| formula | space group | system | method | remark | result |
|---|---|---|---|---|---|
| am-Ta2O5 with a surface OH concentration of 4.7 per nm² | - | surface O atom (bonded to Ta, and to Zr of the adsorbate; 0.4 Å below the adsorbate-free surface's top heavy atom) beside the adsorbed product of the step O-H* + ZrCp(NMe2)3 → O-Zr(C5H5)(NMe2)2* + HNMe2, coverage 0.79 per nm² | PBEsol ΔSCF on r2SCAN+rVV10 geometries | its lab check passed, but had no case like this; one small patch, and a learned potential made the glass; the surface is metastable, as it has a lower form; the product may have lower forms | O 1s binding energy (referenced to the vacuum level of the adsorbate-free surface, calibrated to one measured line) 535.57 eV; XPS chemical shift of O 1s from the substrate component 0.23 eV |
| the reaction MoOF4* → MoOF3* + F* on Mo(110) precovered with 10.7 Si per nm² | - | 1.12 nm² cell | optB88-vdW//rev-vdW-DF2 | the same calculation in rev-vdW-DF2 missed its lab check on clean surfaces' barriers; it binds differently on the clean surface | ΔE_TS relative to the clean surface (gas-phase reference for both) 2.65 eV |
| gaseous Cr(CO)4(SMe2)⁻ | - | anion of: tetracarbonyl(dimethyl sulfide)chromium | ωB97M-V//ωB97X-D3(BJ) | - | lowest-energy spin multiplicity 2 |
| Al | Fm-3m, No. 225 | kink in the step along [011] on the (100) surface, unreconstructed, from the vicinal (29 -5 3) surface with kinks 11.4 Å apart and terraces 10.3 Å wide | LDA on rescaled PBEsol geometries | the same calculation in r2SCAN+rVV10 missed its lab check; not converged with the slab's thickness or the k-mesh | kink energy 140 meV; estimated mean kink–kink distance for noninteracting thermal kinks at T = 25 °C 33 nm; estimated mean kink–kink distance for noninteracting thermal kinks at T = 200 °C 4.6 nm; estimated mean kink–kink distance for noninteracting thermal kinks at T = 400 °C 1.9 nm |